{"formula": "free-standing (110) slab of nonpolar orthorhombic (Pbcn) Hf₀.₅Zr₀.₅O₂ with 4 cation layers", "case": "orientation given in the axes of a 5.0 × 5.7 × 5.2 Å cell, Hf planes alternating with Zr planes, 3 H₂O per surface, in-plane cell area 39 Å²", "xc": "r2SCAN+rVV10", "remark": "not checked against measurements; it may have no barrier to the lower form; some molecules are loosely bound and turn easily; sensitive to the arrangement of H; only metastable", "mean Bader charge of H2O bound to no cations (at the face with the higher vacuum level) [e]": 0.00}